Task: estimate the PBE+D3(BJ) result for Mo2VReS8 [Pmm2, #25] (ε_biax = +3% in the (010) plane).
Answer: first-shell S bond distance (max.) 2.428 angstrom and relative change in the (010) interplanar spacing -0.411 %